Simulation summary

| Crystal | Method | Binding energy [eV] | Log10 of the threshold drift in mV | Log10 of the gate leakage in A/cm² | Log10 of the telegraph noise in µV |
|---|---|---|---|---|---|
| F (CN = 3) next to Y in HfO₂ (t = 2 nm) on a SiO₂ IL (t_IL = 1 nm, dipole = +0.2 V) | VASP (PBEsol, Makov-Payne) | 0.518 | -1.08 | -2.00 | 1.73 |